Within PBEsol, RuMoNb$_6$ (I4/mmm, #139) is found to have an energy of formation of -0.15 eV/atom. Within rVV10, a 2D slab of Mo$_2$W$_3$S$_7$Se$_3$ (Cm, #8) (1 monolayer) is found to have an energy of formation of -0.71 eV/atom. GaFe$_3$Si$_2$ (P6/mmm, #191) was studied in HSE06 (remark: doubtful: it includes the strain energy of another functional's geometry), where its energy of formation equals -0.04 eV/atom. When BaO (Fm-3m) is measured, the formation enthalpy is -548 kJ/mol (298.15 K). Within HSE06, B8 barium oxide is found to have an energy of formation of -2.53 eV/atom. Within r2SCAN+rVV10, PtRhNiAl3 (I4/mmm) is found to have an energy of formation of -0.93 eV/atom. Within HSE06, Rh$_5$Ti$_4$Mg (P4/mmm, #123) (remark: doubtful: it includes the strain energy of another functional's geometry) is found to have an energy of formation of -0.93 eV/atom. RhCuF$_6$ (P$\bar{3}$1c, #163) was studied in AM05 (remark: doubtful: it includes the strain energy of another functional's geometry), where its energy of formation equals -1.47 eV/atom. Ga$_2$AgSc$_8$ (C2/m, #12) was studied in r²SCAN, where its energy of formation equals -0.29 eV/atom. GaAgP$_2$Se$_6$ (C2, #5) was studied in r2SCAN+D3(BJ), where its energy of formation equals -0.27 eV/atom. Pt$_2$SnSTe$_2$Se$_3$ (Cm, #8) was studied in optB88-vdW (remark: doubtful: it includes the strain energy of another functional's geometry), where its energy of formation equals -0.30 eV/atom. Within LDA, Na$_2$GeSe$_3$ (P2$_1$/c, #14) (remark: doubtful: it includes the strain energy of another functional's geometry) is found to have an energy of formation of -0.71 eV/atom. Within PET-OMat-S (machine-learned potential), Sc$_8$P$_2$As$_2$BiSb$_3$ (C2/m, #12) is found to have an energy of formation of -1.10 eV/atom. Within HSE06, HfNb2N (P4/nmm) (remark: doubtful: it includes the strain energy of another functional's geometry) is found to have an energy of formation of -0.85 eV/atom. Within MACE-MPA-0 (machine-learned potential), Al$_4$Ni$_2$TaTi (Pmm2, #25) is found to have an energy of formation of -0.34 eV/atom. Nb2Rh5Pt5 (C2/m) was studied in PBEsol, where its energy of formation equals -0.45 eV/atom. molybdenum phosphide (MoP) (Pnma, #62) was studied in r²SCAN, where its energy of formation equals -0.61 eV/atom. Within N12, Ca$_4$S$_3$ (R$\bar{3}$m, #166) (remark: doubtful: it includes the strain energy of another functional's geometry) is found to have an energy of formation of -1.66 eV/atom. Within r²SCAN, Sc$_3$NO$_3$ (P2$_1$/m, #11) is found to have an energy of formation of -3.31 eV/atom. Within r2SCAN+D3(BJ), a 2D slab of Ta$_2$CSb$_2$ (R$\bar{3}$m, #166) (1 monolayer) is found to have an energy of formation of -0.29 eV/atom. SnTiNb2S8 (Cm) was studied in LDA (remark: doubtful: it includes the strain energy of another functional's geometry), where its energy of formation equals -1.16 eV/atom. Within r2SCAN+D3(BJ), VNbTa$_2$S$_{10}$ (Pm, #6) is found to have an energy of formation of -0.84 eV/atom. AgZnGa (P3m1) was studied in PBEsol, where its energy of formation equals -0.02 eV/atom. Within LAK, PdTi$_6$Sb (Pm$\bar{3}$, #200) (remark: doubtful: it includes the strain energy of another functional's geometry) is found to have an energy of formation of -0.28 eV/atom. Within r²SCAN, Ti2AgAu3 (Imma) is found to have an energy of formation of -0.31 eV/atom.